Simulation summary

[PBEsol] Mg₂Zn₅S₇ [R3m]: electron effective mass = 0.19 m_e
[r²SCAN] ScPbIO₆ [P312]: electron effective mass = 0.75 m_e